Simulation summary

| Compound | Space group | Theory | Magnetic moment per atom [Bohr magnetons per atom] |
|---|---|---|---|
| RbZr4Br5 | P21/m | DFT (r2SCAN) | 0.00 |
| CoF$_{3}$ | C222$_{1}$ | r2SCANh | 0.00 |